Simulation summary

r2SCAN on HSE06 geometries gives Nb on Hf's site next to Sr on Hf's site in monoclinic HfO2 in P21/c (charge -2, spin 1/2, about C1 symmetry, nucleus: O with 3 Hf at 2.06 to 2.31 Å and 1 Nb at 2.32 Å, 2.32 Å from the atom with the most spin) (remark: the sign means little, as η is near 1) a ¹⁷O NQCC of 1.12 MHz.
r2SCAN on HSE06 geometries predicts that Sc incorporated on the Al sublattice in alpha-Al2O3 in #167 (charge +1, spin 1/2, about C1 symmetry, nucleus: O with 3 Al at 1.86 to 2.01 Å, with the most spin) has a ¹⁷O NQCC of -8.39 MHz and a Voronoi spin population of the atom of 0.509 electrons.
r2SCAN on HSE06 geometries predicts that Mo on Zr's site in monoclinic ZrO2 in P21/c (charge -1, spin 3/2, about C1 symmetry, nucleus: O with 2 Zr at 2.00 to 2.13 Å and 1 Mo at 2.03 Å, 2.03 Å from the atom with the most spin) has a ¹⁷O NQCC of -1.26 MHz and a Voronoi spin population of the atom of 0.089 electrons.
r2SCAN on HSE06 geometries gives a vacancy of Si in ZrSiO4 in I41/amd (charge 0, spin 1, about C1 symmetry, nucleus: O with 2 Zr at 1.97 Å, 2.44 Å from the atom with the most spin) (remark: a lower, rearranged state exists; the state is in doubt) a ¹⁷O NQCC of -0.81 MHz and a Voronoi spin population of the atom of 0.055 electrons.
PBEsol on HSE06 geometries predicts that Hf incorporated on the La sublattice complexed with Zr incorporated on the La sublattice in A-type La2O3 (charge +1, spin 1/2, about Cs symmetry, nucleus: O with 1 Zr at 2.07 Å and 3 La at 2.40 to 2.44 Å, 2.07 Å from the atom with the most spin, mean of 2 alike) (remark: this charge is never the stable one; the sign means little, as η is near 1) has a ¹⁷O NQCC of -0.52 MHz.
r2SCAN on HSE06 geometries predicts that Ca incorporated on the Y sublattice complexed with Zr incorporated on the Y sublattice in C-type Y2O3 (charge +1, spin 1/2, on the Y site with 6 O at a mean 2.28 Å and the Y site with 6 O at a mean 2.28 Å, about C1 symmetry, nucleus: O with 3 Y at 2.30 to 2.54 Å and 1 Ca at 2.50 Å, with the most spin) has a ¹⁷O NQCC of -11.8 MHz and a Voronoi spin population of the atom of 0.641 electrons.
HSE06 hybrid DFT predicts that Ca incorporated on the Ga sublattice complexed with a Ga vacancy in beta-Ga2O3 (charge -1, spin 1/2, on the Ga site with 4 O at a mean 1.84 Å and the Ga site with 6 O at a mean 2.00 Å, about C1 symmetry, nucleus: O with 1 O at 1.30 Å, 1 Ga at 2.18 Å and 1 Ca at 2.37 Å, with the most spin) (remark: the sign means little, as η is near 1) has a ¹⁷O NQCC of 15.1 MHz and a η_Q of 0.91.
HSE06 hybrid DFT gives antisite Si on the Hf sublattice complexed with Ti incorporated on the Hf sublattice in HfSiO4 in #141 (charge +1, spin 1/2, about C1 symmetry, nucleus: O with 1 Si at 1.64 Å and 2 Hf at 2.14 to 2.24 Å, 2.54 Å from the atom with the most spin) (remark: the sign means little, as η is near 1) a ¹⁷O NQCC of -2.22 MHz and a η_Q of 0.96.
DD-PBE0 on HSE06 geometries gives F on O's site next to W on Hf's site in HfZrO4 in Pc (polar orthorhombic phase, Hf and Zr in alternate (001) planes, charge -1, spin 1, on the O site with 2 Hf and 1 Zr at a mean 2.11 Å, about C1 symmetry, nucleus: O with 2 Zr at 1.99 to 2.10 Å and 1 W at 2.06 Å, 2.06 Å from the atom with the most spin) (remark: the sign means little, as η is near 1) a ¹⁷O NQCC of -1.77 MHz.
r2SCAN on HSE06 geometries gives Au incorporated on the Mg sublattice in rock-salt MgO (charge +1, spin 1, about Oh symmetry, nucleus: O with 5 Mg at 2.09 to 2.14 Å and 1 Au at 2.17 Å, 2.17 Å from the atom with the most spin, mean of 6 alike) a ¹⁷O NQCC of -4.85 MHz and a Voronoi spin population of the atom of 0.170 electrons.